crystal  symmetry  system  functional  remark  theoretical band gap [eV]
AuCuO  Cmme  in the AgCuO lattice  PBE+U  doubtful: it relaxed to a cell whose proportions differ from the given one's by over 8%  0.00
CdMgV4O8  F-43m  -  DFT-LDA  -  0.00